{"formula": "SiC: 4H-SiC with 1 O added, and 2 C and 1 Si removed, in charge state +2, structure adda8d", "xc": "PBEsol", "energy from the start [eV]": -2.46}
{"formula": "Mg-doped Al5Ga31N36", "xc": "HSE06 momentum matrix elements and transition energies", "radiative electron capture coefficient [10⁻¹³ cm³/s]": 1.60}
{"formula": "4H-SiC with aluminum doping of 10^20.1 cm⁻³ for a growth temperature of 2200 °C and an anion share of 0", "xc": "r2SCAN", "log10 of the holes per cm³": 19.57, "acceptor level [eV]": 0.160, "supersaturation [eV]": -0.395}
{"formula": "Pb2IBr5", "sg": "Pc", "xc": "r2SCAN+rVV10", "density [g/cm³]": 5.91, "energy above competing phases [meV/atom]": 46, "cohesive energy [eV/atom]": 2.65}